Computed values

PBE+D3(BJ) predicts that fluorite-type strontium fluoride (under biaxial strain of +1.6% in the (110) plane, other dimensions fixed) (remark: doubtful) has a hole mass (harmonic mean over directions) of 2.198 m_e.
PBEsol predicts that AgGaSiO4 in #24 (under 3 GPa pressure) has a hole mass (harmonic mean over directions) of 1.615 m_e.
PBE gives Pb2TiSnO6 in #107 a hole mass (harmonic mean over directions) of 0.731 m_e.
PBEsol gives Pb3Hf2O7 in I4/mmm a hole mass (harmonic mean over directions) of 0.523 m_e.